Calculated properties

HSE06 ΔSCF on r²SCAN geometries predicts that the metal atom (of those within 4 Å) whose 1s level changes most at interstitial H (charge +1) in a-InGaZnO (In:Ga:Zn = 1:3:6) (remark: not checked against measurements; a learned potential made the glass; without the cell's charged background, about 0.2 eV higher per unit of positive charge; some sites include a lasting rearrangement of the glass) has a core-level Ga 2p binding-energy shift (relative to its element's mean in the defect-free film, mean over 6 sites where that is Ga) of 0.21 eV, a core-level Ga 2p binding-energy shift (relative to its element's mean in the defect-free film, lowest of 6 sites where that is Ga) of 0.02 eV and a core-level Ga 2p binding-energy shift (relative to its element's mean in the defect-free film, highest of 6 sites where that is Ga) of 0.47 eV.

r²SCAN ΔSCF predicts that a Ga atom (neighbours O at 1.87, 1.90, 1.92, 1.95 and 2.09 Å; nearest metal Ga at 2.94 Å; 2.3 Å from the defect) at interstitial H (charge +1; as a hydroxyl; nearest metals Ga at 2.3 Å, Zn at 2.5 Å, Zn at 2.5 Å, Ga at 2.9 Å and Ga at 3.1 Å) in amorphous Ga-Zn-O with Ga:Zn = 2:1 (remark: not checked against measurements; a learned potential made the glass; without the cell's charged background, about 0.2 eV higher per unit of positive charge) has a core-level Ga 2p binding-energy shift (relative to its element's mean in the defect-free film) of 0.17 eV.